Calculated properties

rev-vdW-DF2 gives the N-terminated ε-TaN(10-11) surface with one N atom of its top plane replaced by H (H at the vacancy edge, cost of creating the vacancy included) (remark: this method missed its lab check on pure metals) a substitution energy (H taken from gaseous ½ H2, N returned to gaseous NH3 minus 3/2 H2) of 1.50 eV and a segregation energy (from the like site 4.8 Å deep, negative if this site is favored) of -1.50 eV. r2SCAN+rVV10 on rescaled rev-vdW-DF2 geometries gives W in place of one Ti atom 0.8 Å below the Si/Ti-terminated TiSi(210) surface (axes b < c < a) (remark: the same calculation in rev-vdW-DF2 missed its lab check on pure metals) a substitution energy (W taken from solid W, Ti returned to solid Ti) of 1.24 eV and a segregation energy (from the like site 5.1 Å deep, negative if this site is favored) of -0.21 eV.